- B₂NP (space group P4̄m2, No. 115), +1.6% (001) biaxial strain: LAK mean atomic volume 9 Å^3/atom
- CdCu₂GeSeS₃ (space group P1, No. 1): GGA-PBEsol modulus of rigidity (Hill average) 27.94 GPa, modulus of elasticity (Hill average) 74.60 GPa, maximum zone-centre vibrational frequency of the computational cell 343.3 cm^-1, mixing energy relative to Cu₂CdGeSe₄ and Cu₂CdGeS₄ in the I4̄ structure 3.188 meV per atom, Poisson's ratio (Voigt–Reuss–Hill average) 0.335, longitudinal wave velocity of the polycrystalline aggregate 4.740 km/s
- Ga₆N₂SbAs₃ (space group P1, No. 1): PET-OMAD-S (machine-learned potential) formation energy from the elements -0.2 eV atom⁻¹
- Cu₂TiMg (space group P4/mmm, No. 123): PET-OMat-S (machine-learned potential) modulus of rigidity (Hill average) 39.75 GPa, modulus of elasticity (Hill average) 103.5 GPa, c11 113.2 GPa, c12 80.12 GPa, c13 68.39 GPa, c33 127.1 GPa